| formula | system | method | remark | C_Q(¹⁷O) [MHz] |
|---|---|---|---|---|
| amorphous InGaZnO4 | O atom (bonded to 1 In and 2 Ga; to 1 In, 2 Ga and 1 Zn without the defect; 2.86 Å from the defect) at interstitial H (charge +1; as a hydroxyl; nearest metals Ga at 2.3 Å, Zn at 2.6 Å, In at 2.8 Å, In at 2.9 Å and In at 3.0 Å) | LAK on r2SCAN geometries | such values missed their lab check; a learned potential made the glass; includes a lasting rearrangement of the glass | 4.15 |